First-principles data

DFT-PBEsol gives K3La2YTe6 in C2/m a ΔHf of -1.43 eV atom⁻¹. DFT (LDA) gives Al8P7As in R3m (remark: doubtful: it includes the strain energy of another functional's geometry) a ΔHf of -0.59 eV atom⁻¹. r2SCAN+rVV10 gives LiBaSrCuO4 in Pmmm a ΔHf of -2.13 eV atom⁻¹. WC predicts that LaYGeSe in R3m (remark: doubtful: it includes the strain energy of another functional's geometry) has a ΔHf of -1.44 eV atom⁻¹.